First-principles data

monoclinic hafnium dioxide, tungsten replacing hafnium paired with yttrium replacing hafnium (WHf–YHf), charge 0, spin 1/2, about C1 symmetry, nucleus: W with 7 O at 1.92 to 2.22 Å, part of the defect and with the most spin; PBEsol on HSE06 geometries (remark: transition-metal guests' couplings missed their lab check; much of the isotropic part may be the PAW potential's error; the PAW potential made test molecules' isotropic parts too large; the orbital term is left out, and may be large; the isotropic part lacks core polarization); isotropic hyperfine parameter a for ¹⁸³W -111 MHz